Task: estimate the r2SCAN result for tetragonal Mg5PdGa4 (P4/mmm).
Answer: average Mg Bader charge 1.56 e, average Pd Bader charge -1.86 e and average Ga Bader charge -1.48 e

Q: What does r2SCAN give for orthorhombic LaPd2Ga (Pnma)?
A: The first-neighbor distance r(Pd–Ga) is 2.58 Å and the first-neighbor distance r(La–Pd) is 3.07 Å.